## Fe2Pt2Cu3 [I4/mmm]
GGA-PBE results
density ρ: 12.48 g/cm3
mean nearest-neighbour (NN) spacing: 2.573 Å
lattice parameter along the a axis: 2.751 Å
lattice parameter c: 24.34 Å
average of the 12 shortest interatomic distances from the Cu site: 2.634 Å

## D022 MoAl3
GGA-PBEsol results
density ρ: 4.946 g/cm3
mean nearest-neighbour (NN) spacing: 2.670 Å
lattice parameter along the a axis: 3.776 Å
lattice parameter c: 8.331 Å
average of the 12 shortest interatomic distances from the Mo site: 2.764 Å

## tetragonal YNbO4 [I4_1/a]
GGA-PBE results
density ρ: 5.378 g/cm3
mean nearest-neighbour (NN) spacing: 1.960 Å
lattice parameter along the a axis: 5.231 Å
lattice parameter c: 11.10 Å
average of the 8 shortest interatomic distances from the Y site: 2.374 Å
experimental value: density = 5.7 g/cm³ (fergusonite, tetragonal, natural mineral), a = 5.16, c = 10.91 Å (scheelite)

## CeNiPdAl3 [P6_3/mmc]
GGA-PBEsol results
density ρ: 6.387 g/cm3
mean nearest-neighbour (NN) spacing: 2.648 Å
lattice parameter along the a axis: 5.310 Å
lattice parameter c: 8.224 Å
average of the 18 shortest interatomic distances from the Ce site: 3.261 Å

## Ge2BiSbSe5 [R3m]
rev-vdW-DF2 results
density ρ: 6.112 g/cm3
mean nearest-neighbour (NN) spacing: 2.771 Å
lattice parameter along the a axis: 4.016 Å
lattice parameter c: 50.82 Å
Se-site bond distance averaged over the first neighbor shell: 2.886 Å

## Ca2Mg4SbBi3 [P3m1]
r²SCAN results
density ρ: 5.183 g/cm3
mean nearest-neighbour (NN) spacing: 2.979 Å
lattice parameter along the a axis: 4.725 Å
lattice parameter c: 15.35 Å
average of the 7 shortest interatomic distances from the Sb site: 3.061 Å

## Zn2SeTe [Pmc21], Pm order with 67% unlike pairs
GGA-PBEsol results
density ρ: 5.588 g/cm3
mean nearest-neighbour (NN) spacing: 2.491 Å

## GaSbN2 [P3m1]
GGA-PBEsol results
density ρ: 5.771 g/cm3
mean nearest-neighbour (NN) spacing: 2.022 Å
lattice parameter along the a axis: 3.237 Å
lattice parameter c: 6.960 Å
average of the 4 shortest interatomic distances from the Sb site: 2.426 Å

## Al2AsSb [P-4m2]
GGA-PBEsol results
density ρ: 4.014 g/cm3
mean nearest-neighbour (NN) spacing: 2.533 Å
lattice parameter along the a axis: 4.187 Å
lattice parameter c: 5.913 Å
average of the 4 shortest interatomic distances from the Al site: 2.565 Å

## InAlO3 [P6_3/mmc]
GGA-PBE results
density ρ: 5.616 g/cm3
mean nearest-neighbour (NN) spacing: 1.956 Å
lattice parameter along the a axis: 3.284 Å
lattice parameter c: 12.02 Å
average of the 6 shortest interatomic distances from the In site: 2.195 Å

## B2NAs [Pmm2]
PBE+D3(BJ) results
density ρ: 3.635 g/cm3
mean nearest-neighbour (NN) spacing: 1.582 Å
lattice parameter along the a axis: 2.910 Å
lattice parameter b: 6.681 Å
lattice parameter c: 5.195 Å
average of the 3 shortest interatomic distances from the As site: 1.901 Å

## Ru4SnSi3 [R3]
r²SCAN results
density ρ: 8.887 g/cm3
mean nearest-neighbour (NN) spacing: 2.438 Å
lattice parameter along the a axis: 6.748 Å
lattice parameter c: 8.632 Å
average of the 13 shortest interatomic distances from the Sn site: 2.819 Å

## PtPbCSn [P3m1]
GGA-PBE results
density ρ: 10.16 g/cm3
mean nearest-neighbour (NN) spacing: 2.381 Å
lattice parameter along the a axis: 3.709 Å
lattice parameter c: 14.63 Å
Pt-site bond distance averaged over the first neighbor shell: 2.668 Å

## PbSi5Ge6 [C2]
GGA-PBEsol results
density ρ: 4.798 g/cm3
mean nearest-neighbour (NN) spacing: 2.417 Å
lattice parameter along the a axis: 12.63 Å
lattice parameter b: 5.659 Å
lattice parameter c: 7.996 Å
lattice angle β of the conventional cell: 108.4 °

## In3AlAs4 [P3m1]
GGA-PBEsol results
density ρ: 5.198 g/cm3
mean nearest-neighbour (NN) spacing: 2.565 Å
lattice parameter along the a axis: 4.221 Å
lattice parameter c: 13.89 Å
As-site bond distance averaged over the first neighbor shell: 2.589 Å

## Sr2NbSnO6 [P4/mmm]
GGA-PBE results
density ρ: 5.748 g/cm3
mean nearest-neighbour (NN) spacing: 2.208 Å
lattice parameter along the a axis: 4.105 Å
lattice parameter c: 8.278 Å
average of the 6 shortest interatomic distances from the Nb site: 2.036 Å

## SnPbSTe [R3m]
rev-vdW-DF2 results
density ρ: 5.350 g/cm3
mean nearest-neighbour (NN) spacing: 2.852 Å
lattice parameter along the a axis: 4.126 Å
lattice parameter c: 30.67 Å
average of the 3 shortest interatomic distances from the Sn site: 2.711 Å

## KPtS6I [P-31m]
GGA-PBEsol results
density ρ: 3.736 g/cm3
mean nearest-neighbour (NN) spacing: 2.533 Å
lattice parameter along the a axis: 6.175 Å
lattice parameter c: 14.90 Å

## MgSn3O4 [P4mm]
PBE+D3(BJ) results
density ρ: 5.345 g/cm3
mean nearest-neighbour (NN) spacing: 2.146 Å
lattice parameter along the a axis: 3.870 Å
lattice parameter c: 9.218 Å
average of the 4 shortest interatomic distances from the Mg site: 1.984 Å

## Ti4S7Se [Pm]
PBE+D3(BJ) results
density ρ: 3.645 g/cm3
mean nearest-neighbour (NN) spacing: 2.414 Å
lattice parameter along the a axis: 5.840 Å
lattice parameter b: 3.371 Å
lattice parameter c: 11.45 Å
lattice angle β of the conventional cell: 90.01 °

## hexagonal CdTe
GGA-PBEsol results
density ρ: 5.821 g/cm3
mean nearest-neighbour (NN) spacing: 2.811 Å
lattice parameter along the a axis: 4.585 Å
lattice parameter c: 7.522 Å
average of the 4 shortest interatomic distances from the Cd site: 2.812 Å
experimental value: density = 5.9 g/cm³ (wurtzite, 300 K), a = 4.57, c = 7.47 Å (hexagonal)

## Ni3SO6 [R3]
GGA-PBEsol results
remark: not the ground state
density ρ: 5.607 g/cm3
mean nearest-neighbour (NN) spacing: 1.787 Å
lattice parameter along the a axis: 4.873 Å
lattice parameter c: 13.14 Å
average of the 6 shortest interatomic distances from the S site: 1.717 Å

## LiLaPCl [R3m]
PBE+D3(BJ) results
density ρ: 3.700 g/cm3
mean nearest-neighbour (NN) spacing: 2.764 Å
lattice parameter along the a axis: 4.173 Å
lattice parameter c: 18.95 Å
average of the 6 shortest interatomic distances from the La site: 2.913 Å

## ZrSiC2 [P63mc]
LDA results
density ρ: 4.608 g/cm3
mean nearest-neighbour (NN) spacing: 1.937 Å
lattice parameter along the a axis: 3.331 Å
lattice parameter c: 10.75 Å
average of the 4 shortest interatomic distances from the Zr site: 2.121 Å